Calculated properties

formula	symmetry	method	G [GPa]	Young modulus [GPa]	Poisson's ratio	mass per unit volume [g cm⁻³]	modulus of hydrostatic compression [GPa]	elastic anisotropy (universal index)
CuZn2GaTe4	I-42m	r2SCAN+rVV10	26.6	68.7	0.29	5.85	54.8	0.69